First-principles data

According to r²SCAN on HSE06 geometries, C on the O site in magnesium monoxide (MgO) (space group Fm-3m) (charge +3, spin 1/2, about Cs symmetry, nucleus: Mg with 5 O at 1.96 to 2.15 Å and 1 C at 2.19 Å, 2.19 Å from the atom with the most spin, mean of 2 alike) (remark: this charge is never the stable one; the sign means little, as η is near 1) has a quadrupole coupling eQVzz/h of ²⁵Mg of 2.30 MHz.